Simulation summary

| crystal | space group | system | method | remark | result |
|---|---|---|---|---|---|
| SnPbSSe | P2/m, #10 | In$_\text{Pb}$ (next to 4 S and 2 Se), 1-in-8 replacement | optB88-vdW | doubtful: it includes the strain energy of another functional's geometry | substitution energy E$_{sub}$ 0.38 eV |
| MnAlF5 | Cmcm | Si substituting for Al, 1 in 6 | r2SCAN meta-GGA | - | unit-cell parameter a 3.595 Å; lattice constant b 9.919 Å; lattice constant c 9.487 Å; ⟨d⟩ from the doped site to its 6 NNs 1.694 Å; per-atom volume change ΔV/V$_{0}$ 0.416 % |
| aragonite CaCO3 | Pnma | (001) surface, 15.9 Å film | DFT-LDA | - | conduction band minimum below the vacuum level 1.31 eV |
| Al$_{5}$Zn$_{2}$Ti | P$\bar{1}$, #2 | - | DFT (PBEsol) | - | atomic volume 15.7 Å3/atom |